Computed values

Crystal, Space group, Functional, Distance between the nearest niobium and carbon atoms [Å], Distance between the nearest scandium and carbon atoms [Å]
CNbSc, Pmmn, r²SCAN, 2.20, 2.25